| Formula | Symmetry | System | Theory | Remark | Result |
|---|---|---|---|---|---|
| hexagonal AlN3Sc4 | P63/mmc | Si_Al, 25% Si | PBEsol | - | density of states within about 0.4 eV of the Fermi level 0.253 states/eV per atom |
| MgYPt4Al2 | - | (11-20) film, about 9 Å thick (on the ordered crystal's own axes), with Li for the outermost Mg | r2SCAN | - | work function 4.33 eV |
| tetragonal Al4Co2NiRu | P4/mmm | Mn_Ru, 1 in 4 | r2SCAN | - | spin polarisation near the Fermi level 10.07 %; net spin moment of the cell 7.684 μB; largest spin moment on one atom 3.049 μB |
| tetragonal AsBiCd2Cs2 | P4mm | neutral Cs_i, 24-atom cell, from the pure elements | PBEsol | - | defect formation energy 1.68 eV |
| monoclinic AuSb3Se3 | P21/m | Si_Sb (next to 2 Au and 3 Se), 1 in 12 | r2SCAN | - | density of states within about 0.4 eV of the Fermi level 0.313 states/eV per atom |
| trigonal Al3GaN3Sb | P3m1 | two-dimensional crystal, 2 layers | r2SCAN+rVV10 | - | mean distance to the nearest neighbour 2.008 Å; height between the outermost atoms 24.11 Å; mean spacing of the layers 13.80 Å |
| monoclinic BaFSbSe2 | P21/c | two-dimensional crystal, 1 layer | HSE06+D3 | - | mean electron mass 0.27 electron masses |
| Ba2V5O9 | P4/mmm | neutral O vacancy (site 4 of 4), 32-atom cell, from the pure elements | r2SCAN+rVV10 | doubtful | defect formation energy 5.56 eV |
| monoclinic InO4V | C2/m | Hf_V (site 1 of 2), 1 in 4 | r2SCAN+rVV10 | - | substitution energy -0.01 eV |
| (1 0 0) tetragonal AsNpS surface | P4/nmm | 9.5 Å film | PBEsol | - | density of states within about 0.2 eV of the Fermi level 1.863 states/eV per atom; spin polarisation near the Fermi level 96.03 %; largest spin moment on one atom 3.314 μB |
| Sc4GaAlN2 | P-6m2 | (11-20) surface, 8.0 Å film | r2SCAN+SOC | doubtful: it includes the strain energy of another functional's geometry | surface energy 1.55 J/m² |
| tetragonal BrFRb | I4/mmm | - | PET-MAD-S 1.6 (machine-learned potential) | - | shear modulus (Hill average) 9.45 GPa; Young's modulus (Hill average) 24.94 GPa; Poisson's ratio (Hill average) 0.319; longitudinal speed of sound in a polycrystal 3.051 km/s; transverse speed of sound in a polycrystal 1.573 km/s; elastic Debye temperature 175.4 K |